Calculated properties

Crystal, Symmetry, Case, Theory, Calculated band gap [eV], expt.
MoO3, P4/ncc, -, B3PW91, 1.73, "MoO3 (α): band gap 3.0 eV (approximate, reported values vary from 2.7 to 3.2 eV)"
trigonal C3 Si1 Ti1 W1, "P3m1, trigonal", -, HSE06, 0.00, -
monoclinic Al2 Bi1 Ga2 Sb3, "C2, monoclinic", -, mTASK, 1.28, -
orthorhombic Mo5 Sn1, "Cmmm, orthorhombic", using the Ta5Sn cell parameters, HISS, 0.00, -
rhombohedral F6 Ni1 Sr1, "R-3m, rhombohedral", -, HSE06, 4.10, -
MgSc2Ni, P4/mmm, -, HSE06, 0.00, -
Ca3Ga2O6, I4/mmm, at 6 GPa, PBEsol, 1.85, -
hexagonal Mg1 Ni1 Sc1, "P-62m, hexagonal", -, HSE12s, 0.00, -